Computed values

When a pair made of a substitutional Fe impurity at the Ga site and a substitutional Li impurity at the Ga site in alpha-gallium nitride (charge +1, spin 3, about Cs symmetry, nucleus: Ga with 4 N at 1.93 to 1.96 Å, 3.2 Å from the atom with the most spin, mean of 2 alike, the higher in isotropic coupling's size of 2 such) is calculated with DD-PBE0 on HSE06 geometries (remark: may be spin-contaminated), the C<sub>Q</sub>(⁶⁹Ga) is 11.3 MHz and the net spin within the atom's Voronoi cell is 0.018 electrons.
When a pair made of a substitutional F impurity at the O site and a substitutional Fe impurity at the Ga site in β-gallium oxide (charge 0, spin 2, on the O site with 3 Ga at a mean 1.91 Å and the Ga site with 6 O at a mean 2.00 Å, about C1 symmetry, nucleus: Ga with 4 O at 1.82 to 1.87 Å, 3.3 Å from the atom with the most spin) is calculated with HSE06, the C<sub>Q</sub>(⁶⁹Ga) is 17.9 MHz, the EFG asymmetry (V<sub>xx</sub> − V<sub>yy</sub>)/V<sub>zz</sub> is 0.17, the net spin within the atom's Voronoi cell is 0.004 electrons, the integrated s spin density inside the atomic PAW sphere is 0.002 electrons, the PAW-sphere p spin population of the atom is 0.002 electrons and the d contribution to the site's PAW-sphere spin magnetisation is 0.001 electrons.